First-principles data

Task: estimate the HSE12s result for the (010) facet of InGa₄As₅ (Cm, monoclinic) (4.1 Å slab).
Answer: IP 5.70 eV

Q: What does DFT (PBEsol) give for a neutral In vacancy defect (site 3 of 4) in In₄Al₄P₇As (Pm, monoclinic) (32-atom cell, chemical potentials of the pure elements)?
A: The formation energy E_f is 3.57 eV.

Task: estimate the CHGNet 0.3.0 (machine-learned potential) result for Nb₈FeCo₇Si₈ (P-4m2, tetragonal) (distant dopant pair).
Answer: pair association energy (negative favors association) -0.005 eV

Task: estimate the WC result for a neutral Ti vacancy defect (site 1 of 3) in MgTi₅Ni₆ (C2/m, monoclinic) (24 atoms/cell).
Answer: density of states within about 0.4 eV of the Fermi energy 0.926 states/eV per atom

Q: What does DFT (PBEsol) give for the (101) facet of V₆Ga₂C (I4/mmm, tetragonal) (4.4 Å slab)?
A: The WF is 4.24 eV.

Task: estimate the HISS+SOC result for Sc₃InO₂ (Pmmn, orthorhombic).
Answer: density of states within about 0.4 eV of the Fermi energy 0.228 states/eV per atom

Q: What does DFT (PBEsol) give for LaPd2Au (Pmma)?
A: The Debye temperature Θ_D from the average sound velocity is 211.9 K.

Q: What does TASK give for a thin (11-20)-oriented layer of InAl₂NAs₂ (thickness ≈ 8 Å, indices referred to the ordered cell, Sb substituted for the outermost As)?
A: The IP is 5.40 eV.

Task: estimate the PBEsol+D3(BJ) result for a neutral Ge interstitial in Ge₅Si₃C₆ (P1, triclinic) (28-atom cell, chemical potentials of the pure elements) (remark: doubtful: it includes the strain energy of another functional's geometry).
Answer: formation energy E_f 3.49 eV

Q: What does DFT (r2SCAN) give for the (11-20) surface of TiPo (P63/mmc) (7.4 Å film)?
A: The density of states within about 0.4 eV of the Fermi energy is 0.912 states/eV per atom.

Task: estimate the SevenNet-0 (machine-learned potential) result for Cd4Al3GaAs4S4 (R3m).
Answer: G_H 18.31 GPa, Young's modulus (Voigt–Reuss–Hill average) 49.41 GPa, elastic stiffness constant C11 79.60 GPa, elastic stiffness constant C12 35.89 GPa, elastic stiffness constant C13 39.38 GPa and elastic stiffness constant C33 110.4 GPa

Q: What does DFT (r2SCAN) give for the (001) facet of Co₂Ni (I4₁/amd, tetragonal) (20.7 Å slab)?
A: The WF is 4.55 eV.

Task: estimate the DFT (r2SCAN) result for a neutral Sc vacancy defect in Sc₂Cu₂Bi (P4/mbm, tetragonal) (30-atom cell, chemical potentials of the pure elements).
Answer: formation energy E_f 2.96 eV

Q: What does DFT (PBEsol) give for Al substituting for In in La2Pt2In (P4/mbm) (1 in 6)?
A: The density of states within about 0.4 eV of the Fermi energy is 0.625 states/eV per atom.

Q: What does TASK give for the (110) facet of BeHgS₂ (I-42d, tetragonal) (5.8 Å slab)?
A: The electron affinity χ is 3.42 eV.

Task: estimate the r2SCAN+rVV10 result for a neutral B interstitial in Ta₇Cr (R-3m, rhombohedral) (Cr-rich limit, 32-atom supercell).
Answer: formation energy E_f -0.56 eV